First-principles data

Ba<sub>3</sub>HfZrTiO<sub>9</sub> (space group P3m1) by HSE06+BSE => binding energy of the lowest direct exciton 0.804 eV, energy of the lowest bright exciton 3.850 eV, refractive index at 589 nm with excitons 2.230
Rb<sub>2</sub>KTlCl<sub>4</sub> (space group P2/m) by r²SCAN => energy of formation -1.96 eV/atom
Cu<sub>2</sub>Ag<sub>2</sub>SnSb (space group P4mm) by LDA => density of states within about 0.2 eV of the Fermi level 0.290 states/eV per atom
wurtzite CdSe (space group P6<sub>3</sub>mc) by B1WC => calculated smallest direct gap 1.455 eV; vs measured: band gap = 1.8 eV (0 K)
MgCd<sub>2</sub>S<sub>3</sub> (space group P3m1), +2.4% equibiaxial strain in (0001) by GGA-PBEsol => hole mass (harmonic mean over directions) 0.441 m_e, energy relative to the unstrained cell 8.131 meV/atom, mean in-plane stress, positive in tension 2.366 GPa
In<sub>3</sub>Ga<sub>2</sub>AlSb<sub>6</sub> (space group Pmm2) by r²SCAN => hole mass (harmonic mean over directions) 0.062 m_e
Ta<sub>2</sub>Pd (space group P4/nmm) by MACE-MPA-0 (machine-learned potential) => energy of formation -0.29 eV/atom
CaPtAl (space group P4/nmm) by GGA-PBEsol => energy of formation -0.93 eV/atom